Calculated properties

formula	system	functional	remark	result
a-InGaZnO₄ at a low density of 5.53 g/cm³	Zn atom (with a share of the trapped electrons; neighbours O at 1.97 and 2.07 Å; H at 1.93 Å; nearest metal In at 2.64 Å; 1.93 Å from the defect) at an O vacancy holding one H (charge -1; as H on metal; the missing O was bonded to 1 Ga and 2 Zn; nearest metals Ga at 1.8 Å, Zn at 2.1 Å, Zn at 2.6 Å, In at 2.9 Å and Ga at 3.1 Å)	DFT-r2SCAN	a learned potential made the glass; the structure isn't a minimum in HSE06; it may ionize in a larger cell; metals trap two of the electrons, and in HSE06 such forms are almost never as stable as charge +1; includes a lasting rearrangement of the glass	excess s-electron population in the atomic sphere over that of the same atom in the absence of the defect 0.08
a-SiO₂ (4.1 OH/nm²)	F atom (bonded to Ti; accepting an H bond from O; one of 4 alike) of intact adsorbed TiF4, coverage 0.69 per nm²	PBEsol ΔSCF on r²SCAN+rVV10 geometries	not checked against measurements; one small patch, and a learned potential made the glass; the surface is metastable, as it has a lower form	F 1s CLS vs. Ti-bonded F in gas-phase TiF₄ -2.34 eV